Computed values

| formula | space group | system | theory | nearest I–N separation [Å] | nearest I–Ta separation [Å] | distance from I to the nearest ideal N lattice site (vacant) [Å] |
|---|---|---|---|---|---|---|
| tantalum nitride (TaN) | P-6m2, hexagonal | I_{i}, lowest-energy I defect, I replaces N by kick-out, CN = 4 N + 6 Ta, off-lattice displacement of host N | r²SCAN | 2.29 | 2.42 | 0.06 |